Relaxed structures from a DFT study of a neutral Te atom on Si's site in clean Si(001)-2×1, strained by −3.0% in its plane

They can include metastable forms and reference structures, such as a clean host or a free molecule. Learned potentials proposed many of the starting structures, and made any amorphous part.

A slab (H32Si223Te), relaxed in r2SCAN+rVV10 with the first 64 atoms held:
256
Lattice="14.9135 0 0 0 14.9135 0 0 0 32.5" pbc="T T F"
H 1.111 1.864 6
H 2.618 1.864 6
H 4.839 1.864 6
H 6.346 1.864 6
H 8.568 1.864 6
H 10.074 1.864 6
H 12.296 1.864 6
H 13.803 1.864 6
H 1.111 5.593 6
H 2.618 5.593 6
H 4.839 5.593 6
H 6.346 5.593 6
H 8.568 5.593 6
H 10.074 5.593 6
H 12.296 5.593 6
H 13.803 5.593 6
H 1.111 9.321 6
H 2.618 9.321 6
H 4.839 9.321 6
H 6.346 9.321 6
H 8.568 9.321 6
H 10.074 9.321 6
H 12.296 9.321 6
H 13.803 9.321 6
H 1.111 13.049 6
H 2.618 13.049 6
H 4.839 13.049 6
H 6.346 13.049 6
H 8.568 13.049 6
H 10.074 13.049 6
H 12.296 13.049 6
H 13.803 13.049 6
Si 0 1.864 6.993
Si 3.728 1.864 6.993
Si 7.457 1.864 6.993
Si 11.185 1.864 6.993
Si 0 5.593 6.993
Si 3.728 5.593 6.993
Si 7.457 5.593 6.993
Si 11.185 5.593 6.993
Si 0 9.321 6.993
Si 3.728 9.321 6.993
Si 7.457 9.321 6.993
Si 11.185 9.321 6.993
Si 0 13.049 6.993
Si 3.728 13.049 6.993
Si 7.457 13.049 6.993
Si 11.185 13.049 6.993
Si 0 0 8.38
Si 3.728 0 8.38
Si 7.457 0 8.38
Si 11.185 0 8.38
Si 0 3.728 8.38
Si 3.728 3.728 8.38
Si 7.457 3.728 8.38
Si 11.185 3.728 8.38
Si 0 7.457 8.38
Si 3.728 7.457 8.38
Si 7.457 7.457 8.38
Si 11.185 7.457 8.38
Si 0 11.185 8.38
Si 3.728 11.185 8.38
Si 7.457 11.185 8.38
Si 11.185 11.185 8.38
Si 1.864 0 9.766
Si 5.592 0.002 9.772
Si 1.865 3.726 9.768
Si 5.589 3.71 9.766
Si 9.325 3.707 9.758
Si 13.05 3.725 9.775
Si 1.865 7.457 9.77
Si 5.594 7.459 9.766
Si 9.319 7.455 9.761
Si 13.049 7.455 9.777
Si 1.864 11.189 9.768
Si 5.589 11.209 9.762
Si 9.324 11.203 9.76
Si 13.049 11.185 9.776
Si 9.322 14.912 9.766
Si 13.05 14.912 9.773
Si 5.545 5.585 11.142
Si 9.372 5.582 11.129
Si 5.539 9.334 11.135
Si 9.366 9.328 11.131
Si 1.864 1.863 11.156
Si 5.591 1.86 11.176
Si 9.33 1.857 11.163
Si 13.055 1.861 11.169
Si 1.859 5.592 11.156
Si 13.056 5.59 11.171
Si 1.856 9.324 11.155
Si 13.053 9.319 11.17
Si 13.054 13.05 11.171
Si 1.863 13.052 11.157
Si 5.589 13.057 11.177
Si 9.328 13.054 11.164
Si 7.464 5.382 12.41
Si 7.452 9.537 12.403
Si 7.469 1.849 12.551
Si 0.01 1.861 12.557
Si 3.719 1.859 12.556
Si 11.187 1.856 12.558
Si 0.01 5.59 12.563
Si 3.707 5.577 12.566
Si 11.192 5.576 12.569
Si 0.006 9.323 12.561
Si 3.706 9.338 12.563
Si 11.19 9.33 12.569
Si 0.01 13.051 12.558
Si 3.716 13.056 12.558
Si 7.466 13.067 12.553
Si 11.185 13.052 12.559
Si 0.015 3.723 13.949
Si 0.022 7.457 13.947
Si 3.681 7.459 13.929
Si 11.222 7.453 13.94
Si 0.013 11.188 13.949
Si 0.02 0 13.952
Si 3.718 0.001 13.955
Si 7.478 0.002 13.966
Si 3.705 3.716 13.955
Si 7.474 3.684 13.984
Si 11.185 3.713 13.957
Te 7.488 7.461 13.959
Si 3.704 11.197 13.955
Si 7.469 11.23 13.982
Si 11.183 11.193 13.956
Si 11.183 14.911 13.956
Si 5.595 0.003 15.322
Si 13.06 -0.001 15.322
Si 5.579 3.716 15.321
Si 13.059 3.721 15.326
Si 13.076 7.456 15.338
Si 5.577 11.198 15.323
Si 13.057 11.188 15.325
Si 1.87 0.001 15.373
Si 1.858 3.723 15.377
Si 9.339 3.713 15.379
Si 1.86 7.457 15.388
Si 1.856 11.189 15.377
Si 9.336 11.191 15.376
Si 9.336 14.909 15.375
Si 5.385 7.463 15.492
Si 9.569 7.445 15.571
Si 5.598 1.859 16.714
Si 13.058 1.859 16.708
Si 5.597 5.542 16.748
Si 13.062 5.584 16.708
Si 13.059 9.327 16.708
Si 5.595 13.058 16.713
Si 13.057 13.051 16.707
Si 1.868 1.86 16.781
Si 9.331 1.853 16.789
Si 9.344 5.53 16.836
Si 1.87 5.585 16.778
Si 1.868 9.328 16.78
Si 5.592 9.377 16.754
Si 9.34 9.369 16.831
Si 1.867 13.053 16.777
Si 9.328 13.051 16.784
Si 3.767 1.868 18.138
Si 7.428 1.858 18.137
Si 11.235 1.863 18.139
Si 14.883 1.857 18.137
Si 14.888 5.59 18.138
Si 14.883 9.318 18.139
Si 7.426 13.05 18.133
Si 11.231 13.046 18.135
Si 3.765 13.051 18.135
Si 14.883 13.052 18.135
Si 3.755 5.581 18.153
Si 7.431 5.591 18.16
Si 11.258 5.574 18.161
Si 3.751 9.338 18.159
Si 7.428 9.315 18.161
Si 11.254 9.336 18.16
Si 3.77 0.001 19.523
Si 3.811 3.719 19.548
Si 7.433 3.716 19.534
Si 14.888 3.723 19.523
Si 3.774 7.458 19.526
Si 11.232 7.456 19.528
Si 14.845 7.454 19.532
Si 3.806 11.202 19.548
Si 7.428 11.192 19.531
Si 14.884 11.187 19.522
Si 7.387 14.909 19.535
Si 11.23 14.911 19.524
Si 14.843 14.911 19.535
Si 11.284 3.712 19.553
Si 7.389 7.453 19.551
Si 11.278 11.199 19.551
Si 1.852 0.001 20.811
Si 1.886 3.725 20.818
Si 9.353 3.723 20.816
Si 1.853 7.458 20.81
Si 9.317 7.455 20.818
Si 1.882 11.19 20.818
Si 9.348 11.185 20.815
Si 9.312 14.912 20.809
Si 5.567 -0.001 21.025
Si 5.634 3.725 21.032
Si 13.102 3.72 21.038
Si 5.566 7.456 21.033
Si 13.029 7.455 21.029
Si 5.631 11.188 21.031
Si 13.099 11.188 21.037
Si 13.027 14.91 21.028
Si 1.872 1.861 22.185
Si 9.333 1.858 22.182
Si 1.873 5.594 22.177
Si 9.332 5.588 22.18
Si 1.874 9.322 22.179
Si 9.332 9.321 22.182
Si 1.87 13.054 22.182
Si 9.33 13.05 22.178
Si 5.603 1.86 22.453
Si 13.065 1.857 22.458
Si 5.603 5.589 22.455
Si 13.061 5.59 22.453
Si 5.602 9.322 22.453
Si 13.062 9.319 22.453
Si 5.601 13.051 22.454
Si 13.064 13.05 22.458
Si 0.108 1.735 23.745
Si 7.563 1.741 23.735
Si 3.644 1.983 23.737
Si 11.103 1.981 23.736
Si 3.642 5.474 23.731
Si 11.101 5.472 23.733
Si 0.107 5.71 23.733
Si 7.563 5.711 23.734
Si 0.106 9.196 23.738
Si 7.561 9.2 23.736
Si 3.642 9.442 23.734
Si 11.102 9.441 23.735
Si 3.641 12.931 23.732
Si 11.099 12.929 23.73
Si 0.107 13.171 23.741
Si 7.562 13.17 23.733
Si 2.757 0 24.495
Si 10.211 -0.001 24.487
Si 0.996 3.723 24.483
Si 8.452 3.726 24.483
Si 2.753 7.458 24.485
Si 10.21 7.457 24.483
Si 0.999 11.182 24.481
Si 8.453 11.184 24.483
Si 3.196 3.731 25.267
Si 10.653 3.728 25.266
Si 0.553 7.452 25.272
Si 8.009 7.454 25.269
Si 3.198 11.187 25.268
Si 10.653 11.187 25.268
Si 0.559 14.908 25.281
Si 8.01 14.911 25.27

A slab (H32Si223Te), relaxed in r2SCAN+rVV10 with the first 64 atoms held:
256
Lattice="14.9135 0 0 0 14.9135 0 0 0 32.5" pbc="T T F"
H 1.111 1.864 6
H 2.618 1.864 6
H 4.839 1.864 6
H 6.346 1.864 6
H 8.568 1.864 6
H 10.074 1.864 6
H 12.296 1.864 6
H 13.803 1.864 6
H 1.111 5.593 6
H 2.618 5.593 6
H 4.839 5.593 6
H 6.346 5.593 6
H 8.568 5.593 6
H 10.074 5.593 6
H 12.296 5.593 6
H 13.803 5.593 6
H 1.111 9.321 6
H 2.618 9.321 6
H 4.839 9.321 6
H 6.346 9.321 6
H 8.568 9.321 6
H 10.074 9.321 6
H 12.296 9.321 6
H 13.803 9.321 6
H 1.111 13.049 6
H 2.618 13.049 6
H 4.839 13.049 6
H 6.346 13.049 6
H 8.568 13.049 6
H 10.074 13.049 6
H 12.296 13.049 6
H 13.803 13.049 6
Si 0 1.864 6.993
Si 3.728 1.864 6.993
Si 7.457 1.864 6.993
Si 11.185 1.864 6.993
Si 0 5.593 6.993
Si 3.728 5.593 6.993
Si 7.457 5.593 6.993
Si 11.185 5.593 6.993
Si 0 9.321 6.993
Si 3.728 9.321 6.993
Si 7.457 9.321 6.993
Si 11.185 9.321 6.993
Si 0 13.049 6.993
Si 3.728 13.049 6.993
Si 7.457 13.049 6.993
Si 11.185 13.049 6.993
Si 0 0 8.38
Si 3.728 0 8.38
Si 7.457 0 8.38
Si 11.185 0 8.38
Si 0 3.728 8.38
Si 3.728 3.728 8.38
Si 7.457 3.728 8.38
Si 11.185 3.728 8.38
Si 0 7.457 8.38
Si 3.728 7.457 8.38
Si 7.457 7.457 8.38
Si 11.185 7.457 8.38
Si 0 11.185 8.38
Si 3.728 11.185 8.38
Si 7.457 11.185 8.38
Si 11.185 11.185 8.38
Si 1.864 0.001 9.766
Si 5.592 0.002 9.772
Si 13.05 -0.001 9.773
Si 1.865 3.727 9.768
Si 5.589 3.711 9.766
Si 9.325 3.706 9.758
Si 13.049 3.724 9.775
Si 1.865 7.458 9.77
Si 5.594 7.459 9.766
Si 9.319 7.455 9.76
Si 13.049 7.455 9.777
Si 1.864 11.189 9.768
Si 5.589 11.208 9.763
Si 9.324 11.203 9.76
Si 13.049 11.185 9.776
Si 9.322 14.912 9.766
Si 5.546 5.586 11.142
Si 9.372 5.582 11.127
Si 5.539 9.333 11.137
Si 9.367 9.328 11.131
Si 1.863 1.863 11.157
Si 5.59 1.86 11.177
Si 9.329 1.857 11.164
Si 13.053 1.861 11.171
Si 1.86 5.593 11.156
Si 13.057 5.589 11.169
Si 1.856 9.324 11.156
Si 13.053 9.319 11.171
Si 13.052 13.05 11.17
Si 1.862 13.052 11.157
Si 5.587 13.057 11.176
Si 9.326 13.053 11.163
Si 7.467 5.381 12.407
Si 7.455 9.535 12.406
Si 7.467 1.849 12.553
Si 0.009 1.862 12.559
Si 3.717 1.859 12.558
Si 11.185 1.855 12.56
Si 0.01 5.589 12.561
Si 3.708 5.579 12.566
Si 11.193 5.576 12.566
Si 0.006 9.324 12.562
Si 3.705 9.337 12.565
Si 11.19 9.331 12.57
Si 0.008 13.051 12.558
Si 3.715 13.057 12.557
Si 7.464 13.066 12.552
Si 11.183 13.052 12.557
Si 0.016 7.456 13.945
Si 3.673 7.458 13.933
Si 11.214 7.451 13.938
Si 0.012 -0.001 13.951
Si 3.71 0 13.957
Si 7.469 0 13.966
Si 0.019 3.725 13.951
Si 3.709 3.718 13.953
Si 7.478 3.686 13.984
Si 11.188 3.715 13.956
Te 7.477 7.458 13.959
Si 0.017 11.189 13.951
Si 3.707 11.198 13.954
Si 7.472 11.23 13.984
Si 11.186 11.195 13.955
Si 11.174 14.91 13.957
Si 5.586 0.002 15.323
Si 5.583 3.718 15.321
Si 13.063 3.722 15.325
Si 13.068 7.455 15.337
Si 5.58 11.2 15.323
Si 13.061 11.188 15.325
Si 13.051 14.911 15.322
Si 1.859 0 15.374
Si 1.864 3.724 15.378
Si 9.345 3.714 15.379
Si 1.848 7.455 15.389
Si 1.863 11.19 15.377
Si 9.342 11.194 15.376
Si 9.324 14.908 15.376
Si 5.374 7.464 15.498
Si 9.555 7.445 15.564
Si 5.594 1.86 16.713
Si 13.055 1.859 16.707
Si 13.059 5.584 16.708
Si 13.055 9.326 16.708
Si 5.591 13.058 16.715
Si 13.054 13.05 16.708
Si 1.866 1.861 16.779
Si 9.328 1.853 16.787
Si 5.591 5.543 16.75
Si 9.338 5.53 16.836
Si 1.866 5.585 16.782
Si 1.863 9.328 16.779
Si 5.586 9.379 16.755
Si 9.334 9.369 16.827
Si 1.864 13.053 16.781
Si 9.324 13.051 16.788
Si 3.764 1.862 18.136
Si 7.425 1.864 18.134
Si 11.231 1.857 18.137
Si 14.881 1.863 18.135
Si 14.881 5.584 18.14
Si 14.88 9.325 18.138
Si 7.421 13.045 18.137
Si 14.879 13.046 18.137
Si 3.762 13.055 18.139
Si 11.229 13.05 18.138
Si 3.751 5.587 18.158
Si 7.425 5.585 18.162
Si 11.255 5.58 18.162
Si 3.743 9.331 18.16
Si 7.424 9.323 18.159
Si 11.246 9.328 18.157
Si 3.808 0.002 19.537
Si 3.765 3.718 19.537
Si 7.386 3.714 19.546
Si 11.237 3.712 19.54
Si 14.842 3.722 19.536
Si 3.81 7.458 19.54
Si 7.424 7.455 19.539
Si 11.268 7.455 19.54
Si 14.881 7.455 19.52
Si 3.759 11.199 19.539
Si 7.381 11.193 19.545
Si 11.231 11.195 19.54
Si 14.839 11.186 19.536
Si 7.423 14.912 19.523
Si 11.268 14.911 19.536
Si 14.881 14.912 19.523
Si 1.883 0 20.812
Si 1.846 3.726 20.818
Si 9.313 3.724 20.816
Si 1.882 7.456 20.811
Si 9.347 7.454 20.818
Si 1.841 11.193 20.822
Si 9.307 11.187 20.817
Si 9.343 14.911 20.808
Si 5.627 -0.001 21.026
Si 5.565 3.724 21.034
Si 13.032 3.719 21.038
Si 5.624 7.455 21.035
Si 13.088 7.454 21.029
Si 5.562 11.186 21.033
Si 13.029 11.186 21.037
Si 13.087 14.91 21.028
Si 1.864 1.862 22.18
Si 9.326 1.859 22.177
Si 1.867 5.593 22.182
Si 9.327 5.588 22.183
Si 1.868 9.321 22.175
Si 9.325 9.321 22.179
Si 1.862 13.056 22.189
Si 9.324 13.052 22.182
Si 5.597 1.86 22.456
Si 13.058 1.855 22.459
Si 5.596 5.589 22.457
Si 13.055 5.589 22.454
Si 5.596 9.321 22.456
Si 13.055 9.317 22.454
Si 5.596 13.051 22.455
Si 13.058 13.051 22.458
Si 3.634 1.745 23.733
Si 11.094 1.74 23.732
Si 0.102 1.973 23.739
Si 7.558 1.978 23.733
Si 0.099 5.467 23.74
Si 7.557 5.469 23.736
Si 3.636 5.713 23.738
Si 11.097 5.71 23.738
Si 3.634 9.202 23.732
Si 11.095 9.201 23.734
Si 0.102 9.432 23.733
Si 7.557 9.437 23.733
Si 0.098 12.928 23.75
Si 7.555 12.929 23.738
Si 3.637 13.172 23.738
Si 11.094 13.17 23.735
Si 2.742 3.729 24.486
Si 10.204 3.726 24.483
Si 0.993 7.449 24.489
Si 8.449 7.453 24.485
Si 2.747 11.187 24.487
Si 10.203 11.185 24.484
Si 0.99 14.907 24.506
Si 8.448 14.909 24.493
Si 3.196 0.003 25.272
Si 10.649 -0.001 25.271
Si 0.544 3.721 25.272
Si 8.004 3.722 25.268
Si 3.194 7.46 25.271
Si 10.649 7.457 25.27
Si 0.548 11.174 25.269
Si 8.003 11.181 25.268

A slab (H32Si223Te), relaxed in r2SCAN+rVV10 with the first 64 atoms held:
256
Lattice="14.9135 0 0 0 14.9135 0 0 0 32.5" pbc="T T F"
H 1.111 1.864 6
H 2.618 1.864 6
H 4.839 1.864 6
H 6.346 1.864 6
H 8.568 1.864 6
H 10.074 1.864 6
H 12.296 1.864 6
H 13.803 1.864 6
H 1.111 5.593 6
H 2.618 5.593 6
H 4.839 5.593 6
H 6.346 5.593 6
H 8.568 5.593 6
H 10.074 5.593 6
H 12.296 5.593 6
H 13.803 5.593 6
H 1.111 9.321 6
H 2.618 9.321 6
H 4.839 9.321 6
H 6.346 9.321 6
H 8.568 9.321 6
H 10.074 9.321 6
H 12.296 9.321 6
H 13.803 9.321 6
H 1.111 13.049 6
H 2.618 13.049 6
H 4.839 13.049 6
H 6.346 13.049 6
H 8.568 13.049 6
H 10.074 13.049 6
H 12.296 13.049 6
H 13.803 13.049 6
Si 0 1.864 6.993
Si 3.728 1.864 6.993
Si 7.457 1.864 6.993
Si 11.185 1.864 6.993
Si 0 5.593 6.993
Si 3.728 5.593 6.993
Si 7.457 5.593 6.993
Si 11.185 5.593 6.993
Si 0 9.321 6.993
Si 3.728 9.321 6.993
Si 7.457 9.321 6.993
Si 11.185 9.321 6.993
Si 0 13.049 6.993
Si 3.728 13.049 6.993
Si 7.457 13.049 6.993
Si 11.185 13.049 6.993
Si 0 0 8.38
Si 3.728 0 8.38
Si 7.457 0 8.38
Si 11.185 0 8.38
Si 0 3.728 8.38
Si 3.728 3.728 8.38
Si 7.457 3.728 8.38
Si 11.185 3.728 8.38
Si 0 7.457 8.38
Si 3.728 7.457 8.38
Si 7.457 7.457 8.38
Si 11.185 7.457 8.38
Si 0 11.185 8.38
Si 3.728 11.185 8.38
Si 7.457 11.185 8.38
Si 11.185 11.185 8.38
Si 1.864 0 9.764
Si 5.593 0 9.772
Si 9.321 0 9.764
Si 13.049 0 9.771
Si 1.864 3.728 9.764
Si 5.593 3.728 9.771
Si 9.321 3.728 9.764
Si 13.049 3.728 9.772
Si 1.864 7.457 9.764
Si 5.593 7.457 9.772
Si 9.321 7.457 9.764
Si 13.049 7.457 9.772
Si 1.864 11.186 9.764
Si 5.592 11.185 9.772
Si 9.321 11.185 9.764
Si 13.049 11.185 9.771
Si 1.864 1.864 11.149
Si 9.321 1.864 11.15
Si 1.864 5.593 11.149
Si 9.321 5.593 11.149
Si 1.864 9.321 11.149
Si 9.321 9.321 11.15
Si 1.864 13.05 11.15
Si 9.321 13.05 11.149
Si 5.593 1.864 11.163
Si 13.05 1.864 11.164
Si 5.593 5.592 11.163
Si 13.049 5.593 11.163
Si 5.593 9.321 11.163
Si 13.049 9.321 11.163
Si 5.592 13.049 11.163
Si 13.047 13.05 11.162
Si 0.009 1.863 12.545
Si 3.721 1.864 12.544
Si 7.465 1.863 12.545
Si 11.177 1.864 12.546
Si 0.008 5.592 12.545
Si 3.72 5.593 12.545
Si 7.465 5.592 12.545
Si 11.177 5.593 12.546
Si 0.008 9.322 12.545
Si 3.72 9.321 12.545
Si 7.465 9.321 12.546
Si 11.177 9.322 12.546
Si 0.006 13.049 12.543
Si 7.465 13.049 12.545
Si 3.72 13.05 12.546
Si 11.176 13.05 12.546
Si 3.714 0.001 13.935
Si 7.468 -0.001 13.935
Si 11.168 0 13.937
Si 0.017 3.728 13.935
Si 3.718 3.728 13.933
Si 7.476 3.727 13.934
Si 11.176 3.728 13.935
Si 0.01 7.457 13.933
Si 3.711 7.457 13.935
Si 7.467 7.456 13.934
Si 11.167 7.457 13.935
Si 0.014 11.187 13.934
Si 3.718 11.185 13.934
Si 7.474 11.186 13.935
Si 11.174 11.187 13.935
Si 0.01 14.912 13.933
Si 13.046 0 15.298
Si 5.597 3.725 15.294
Si 13.054 3.727 15.298
Si 5.589 7.458 15.298
Si 13.046 7.458 15.296
Si 1.866 11.189 15.347
Si 5.596 11.187 15.297
Si 13.051 11.188 15.3
Si 1.86 14.91 15.347
Si 5.591 14.912 15.3
Si 9.316 -0.001 15.353
Si 1.869 3.727 15.35
Si 9.327 3.726 15.351
Si 1.859 7.457 15.35
Si 9.316 7.458 15.351
Si 9.325 11.187 15.352
Si 1.859 1.86 16.746
Si 5.597 1.864 16.677
Si 13.049 1.863 16.679
Si 1.864 5.592 16.75
Si 5.592 5.59 16.672
Si 9.323 5.592 16.749
Si 13.051 5.593 16.674
Si 1.855 9.325 16.744
Si 5.592 9.323 16.676
Si 13.043 9.322 16.676
Si 5.595 13.048 16.681
Si 13.051 13.052 16.681
Si 9.324 1.863 16.752
Si 9.317 9.322 16.751
Si 1.872 13.05 16.751
Si 9.322 13.05 16.755
Si 3.763 1.847 18.092
Si 7.424 1.862 18.107
Si 11.224 1.857 18.108
Si 14.876 1.865 18.106
Si 3.768 5.592 18.1
Si 7.418 5.589 18.098
Si 11.225 5.594 18.101
Si 14.876 5.59 18.103
Si 3.757 9.334 18.091
Si 7.417 9.329 18.105
Si 11.217 9.323 18.105
Si 14.87 9.326 18.101
Si 3.771 13.046 18.111
Si 7.421 13.044 18.108
Si 11.224 13.055 18.108
Si 14.884 13.054 18.1
Si 11.261 0 19.509
Si 14.88 0.001 19.495
Si 3.753 3.714 19.471
Si 7.39 3.731 19.495
Si 11.23 3.729 19.487
Si 14.829 3.729 19.498
Si 3.787 7.469 19.474
Si 7.415 7.454 19.48
Si 11.256 7.455 19.494
Si 14.863 7.458 19.486
Si 3.778 11.182 19.504
Si 7.385 11.185 19.508
Si 11.218 11.189 19.491
Si 14.843 11.192 19.489
Si 3.816 14.91 19.502
Si 7.427 14.91 19.494
Si 1.892 0.001 20.772
Si 9.339 0.005 20.787
Si 1.842 3.72 20.767
Si 9.31 3.706 20.777
Si 1.873 7.467 20.761
Si 9.33 7.481 20.771
Si 1.848 11.186 20.772
Si 9.306 11.179 20.785
Si 13.083 0.003 20.996
Si 5.557 3.67 20.963
Si 13.019 3.727 20.998
Si 5.603 7.516 20.959
Si 13.066 7.454 20.992
Si 5.577 11.173 21.01
Si 13.028 11.198 20.974
Si 5.633 14.909 20.995
Si 1.876 1.863 22.147
Si 1.839 5.597 22.116
Si 9.451 5.595 22.088
Si 1.873 9.322 22.142
Si 1.872 13.05 22.142
Si 9.361 1.861 22.161
Si 9.293 9.323 22.156
Si 9.325 13.048 22.152
Si 5.402 5.596 22.267
Si 5.622 1.846 22.443
Si 13.046 1.863 22.425
Si 13.029 5.596 22.426
Si 13.07 9.334 22.389
Si 5.611 13.047 22.427
Si 13.049 13.048 22.417
Si 5.635 9.324 22.466
Si 3.651 1.732 23.711
Si 11.095 1.784 23.714
Si 0.097 1.982 23.7
Si 7.597 1.966 23.712
Si 0.084 5.473 23.696
Si 3.578 5.715 23.709
Si 3.645 9.195 23.702
Si 7.608 9.313 23.747
Si 11.111 9.296 23.655
Si 0.096 9.446 23.7
Si 0.097 12.932 23.698
Si 7.564 12.923 23.728
Si 3.645 13.16 23.702
Si 11.098 13.174 23.713
Te 7.516 5.597 23.774
Si 11.079 5.606 23.752
Si 0.998 -0.001 24.447
Si 2.725 3.704 24.445
Si 0.986 7.459 24.443
Si 2.741 11.178 24.447
Si 10.154 11.222 24.46
Si 8.507 14.895 24.451
Si 10.406 3.678 24.852
Si 10.348 7.5 24.894
Si 10.699 0.013 25.229
Si 0.528 3.729 25.237
Si 7.965 11.145 25.222
Si 0.541 11.189 25.236
Si 3.197 14.901 25.242
Si 3.184 7.463 25.251
Si 8.051 3.582 25.408
Si 7.979 7.639 25.396
